| Compound | System | Functional | Remark | Result |
|---|---|---|---|---|
| amorphous SiO₂ with 4.1 OH groups/nm² | C atom (in C2H5; bonded to 2 H and C, and to Si of the surface) of reacted AlEt3 (split into C4H10Al (on O) and C2H5 (on Si)), coverage 0.69 per nm² | r2SCAN+rVV10 | one small patch, and a learned potential made the glass; the surface is metastable, as it has a lower form; other products may be lower | shortest C-H bond distance 1.09 Å; longest C–H bond 1.11 Å; C–C bond length 1.52 Å; bond length between adsorbate C and surface Si 1.85 Å; vertical distance above the highest heavy atom of the adsorbate-free surface -1.9 Å |
| amorphous InGaZnO4 (cooled at 270 K/ps) | Ga atom (bonded to 4 O; 3.68 Å from the defect) at an O vacancy holding one H (charge -1; as H on metal; the missing O was bonded to 2 In and 1 Zn; nearest metals In at 1.9 Å, In at 2.0 Å, In at 2.6 Å, Ga at 3.2 Å and Ga at 3.3 Å) | HSE06 on r2SCAN geometries | such values missed their lab check; a learned potential made the glass; metals trap two of the electrons, and in HSE06 such forms are almost never as stable as charge +1; includes a lasting rearrangement of the glass; the sign means little, as η is near 1 | C_Q (e²qQ/h) of ⁷¹Ga -17.4 MHz |